Simulation summary

crystal, space group, case, theory, remark, result
orthorhombic CrMgN4Zn2, #31, -, DFT (r2SCAN), -, "rms displacement at 298 K (Cr, a) 0.056 Å; rms displacement at 298 K (Cr, b) 0.057 Å; rms displacement at 298 K (Cr, c) 0.058 Å; rms displacement at 298 K (N, a) 0.074 Å; rms displacement at 298 K (N, b) 0.074 Å; rms displacement at 298 K (N, c) 0.075 Å"
tetragonal Ag2MgSe4Ti, #82, -, r2SCAN and r2SCAN+rVV10, -, static dielectric constant 10.6
monoclinic CdCN3H6Br3, #15, p-type transport, HSE06 with spin–orbit coupling, -, Seebeck coefficient at 600 K (doping 1e+18 per cm³) 748 μV/K; Seebeck coefficient at 600 K (doping 1e+19 per cm³) 550 μV/K; Seebeck coefficient at 600 K (doping 1e+20 per cm³) 351 μV/K; Seebeck coefficient at 600 K (doping 1e+21 per cm³) 146 μV/K
CaFeTeO6, P312, -, r2SCAN+U, "Force constants that were fitted to randomly displaced supercells do give a clearly imaginary mode, which these waves may have missed", rms displacement along one axis at 0 K (Ca) 0.049 Å; rms displacement along one axis at 0 K (Fe) 0.038 Å; rms displacement along one axis at 0 K (Te) 0.031 Å; rms displacement along one axis at 0 K (O) 0.056 Å
monoclinic GeP7, #14, electron carriers, HSE06 with spin–orbit coupling, -, highest power factor over relaxation time (300 K) 12 ×10¹⁰ W/(m K² s); highest power factor over relaxation time (600 K) 27 ×10¹⁰ W/(m K² s); highest power factor over relaxation time (900 K) 40 ×10¹⁰ W/(m K² s)
cubic FeIr3, #221, -, DFT (r2SCAN), -, volume 13.8 Å³ per atom
α-O2Sb, -, at 300 K, DFT (r2SCAN), -, median free path (heat carriers) 44 nm; median speed (heat carriers) 2.7 km/s; median lifetime (heat carriers) 16 ps
tetragonal AlInMnS4, #82, at 600 K, DFT (r2SCAN), -, lattice thermal conductivity 3.5 W/(m K); isotopically pure lattice thermal conductivity 3.5 W/(m K); lattice thermal conductivity in 100 nm grains 2.1 W/(m K); lattice thermal diffusivity 2.0 mm²/s; isochoric heat capacity 1.73 MJ/(m³ K); heat capacity weighted anharmonic linewidth percent of frequency 2.3